First-principles data

crystal	symmetry	case	method	remark	result
Rh$_{8}$Pt	-	thin (110)-oriented layer, thickness ≈ 11 Å, indexed as {100} in the underlying cubic cell	HSE06	-	workfunction 5.24 eV
HfV$_{2}$Ga$_{4}$(101) slab	I4/mmm	t$_{film}$ = 8.0 Å	r²SCAN	-	γ$_{surf}$ 1.61 J/m2
WMoGe2Si2	Amm2	-	rev-vdW-DF2	-	density of states within about 0.4 eV of the Fermi energy 0.189 states/eV per atom
IrCoPtAl(110) slab	P4mm	t$_{film}$ = 3.9 Å	PBEsol	doubtful	degree of spin polarisation around E$_{F}$ -40.69 %
Y-124 (Ba$_{2}$YCu$_{4}$O$_{8}$)	-	copper-site cobalt (site 1 of 2), dopant: Co, 12.5%	r²SCAN	doubtful	total magnetic moment per cell 3.008 Bohr magnetons
NbTi$_{3}$O$_{8}$	Immm	neutral oxygen monovacancy (site 2 of 3), supercell size: 36 atoms	r²SCAN	-	mean radial displacement of the defect's first coordination shell (positive outward) 0.335 Å; maximum change in position of a host atom 0.394 Å
Cs2IrClBr5	I4mm	(100) surface, 14.7 Å film	r²SCAN	-	γ$_{surf}$ 0.11 J/m2
HfZr$_{4}$N$_{5}$	I4/mmm	-	LDA	-	density of states within about 0.4 eV of the Fermi energy 0.323 states/eV per atom
Cd$_{5}$Hg$_{3}$S$_{8}$	P3m1	-	r²SCAN	-	lattice parameter along the a axis 4.181 Å; lattice parameter c 27.20 Å
BeTl$_{2}$SiTe$_{4}$	I-42m	-	HISS+SOC	-	calculated minimum vertical band gap 0.804 eV; hole effective mass m$_{h}$* harmonically averaged over directions 0.428 m_0
In$_{5}$Ga$_{3}$TeSe$_{7}$	P3m1	indium-site aluminum (site 5 of 5), site fraction 1/15	LDA	doubtful: it includes the strain energy of another functional's geometry	ΔE$_{sub}$ -0.54 eV
CaAuBi	F-43m	(110) surface, 19.4 Å film	PBEsol	-	workfunction 3.49 eV
Ta5NbMo6	Immm	(001) surface, 13.5 Å film	r²SCAN	-	nearest-neighbor distance averaged over all atoms 2.744 Å; film thickness (nucleus to nucleus) 11.31 Å; smallest interatomic separation 2.702 Å
Zr$_{3}$SSe$_{5}$	P31m	two-dimensional (2D) nanosheet, 2 layers thick	HSE06+D3	-	calculated band gap 1.23 eV
Fr2KRuF6	Fm-3m	-	PBEsol	-	lattice parameter along the a axis 9.124 Å
MgIrAgIn	F-43m	neutral iridium monovacancy, supercell size: 32 atoms	PBEsol	-	density of states within about 0.4 eV of the Fermi energy 0.359 states/eV per atom
MoTe$_{2}$	-	molybdenum-site aluminum in a sheet, dopant: Al, 25%	MS0	doubtful	workfunction 4.77 eV
MgZnSn$_{2}$P$_{4}$O$_{16}$	C2/m	-	r²SCAN	-	ρ$_{calc}$ 4.274 g/cm³; nearest-neighbor distance averaged over all atoms 1.602 Å; lattice parameter along the a axis 15.11 Å; unit-cell edge length b 5.275 Å; lattice parameter c 7.913 Å; lattice angle β of the conventional cell 119.4 °
La$_{3}$Zn$_{2}$Ga	Cmmm	-	PBEsol	-	mean atomic volume 25.3 Å³ per atom
Cr$_{2}$RhN(11-20) slab	R3m	t$_{film}$ = 4.0 Å	PBEsol	-	workfunction 4.38 eV
BaNiCu$_{2}$	R-3m	-	vdW-DF3-opt1	-	density of states within about 0.2 eV of the Fermi energy 0.576 states/eV per atom; mean carrier speed at the Fermi energy 4.466 10⁵ m/s
Ta2CN	P-6m2	neutral N interstitial, 32-atom cell	r²SCAN	-	density of states within about 0.4 eV of the Fermi energy 0.298 states/eV per atom
WSnTe4	P1	-	r2SCAN+rVV10	-	mean atomic volume 28.8 Å³ per atom
Ba$_{2}$Zn$_{2}$Al	C2/m	zinc-site silver (9-fold site), site fraction 1/12	OFR2	-	density of states within about 0.4 eV of the Fermi energy 0.770 states/eV per atom
RbScHgBr6	P312	(11-20) surface, 3.5 Å film	r²SCAN	-	ionization potential (IP) 7.09 eV
CdZnS2	Pmm2	-	M06-SX	-	calculated largest eigenvalue gap in the neighborhood of the Fermi level 2.584 eV; calculated HOMO-LUMO energy gap ΔE$_{HL}$ 2.584 eV
trigonal silver fulminate (AgNCO)	-	carbon-site germanium, site fraction 1/6	PBEsol	-	ΔE$_{sub}$ 0.51 eV
Hg$_{3}$ZnS$_{4}$	-	thin (010)-oriented layer, thickness ≈ 8 Å, indices referred to the ordered cell, Te substituted for the outermost S	LDA	-	EA 4.17 eV
LaZn3Si	I4mm	neutral La-on-Zn antisite (4-fold site), 25-atom cell, from the pure elements	r²SCAN	-	formation energy E$_{f}$ 2.19 eV
HfZr$_{2}$S$_{4}$Se$_{2}$	P3m1	hafnium-site lutetium, site fraction 1/4	HSE06+D3(BJ)	doubtful	total magnetic moment per cell 0.000 Bohr magnetons; maximum local spin moment 0.000 Bohr magnetons
Ba$_{3}$IrC$_{3}$N$_{3}$(0001) slab	P6$_{3}$/m	t$_{film}$ = 5.7 Å	PBEsol	-	calculated band gap 0.44 eV
Hf$_{2}$Nb$_{2}$CN$_{3}$	P4/mmm	neutral carbon monovacancy, relative to the pure elements, supercell of 32 atoms	PBEsol	doubtful	formation energy E$_{f}$ 0.27 eV